r²SCAN+rVV10 gives a free-standing (110) film of 6 cation layers cut from rutile (P42/mnm) SnO2 (2×1 cell, bare, doped with 2 N for O and 1 O vacancy per 43 Å² cell, dopants in the second cation layer) (remark: not checked against measurements) a solution energy (taking up NH3 and giving off H2O) of 2.936 eV per N and a change on doping in the vacuum-level step (face near the dopants minus far face) of 0.18 eV.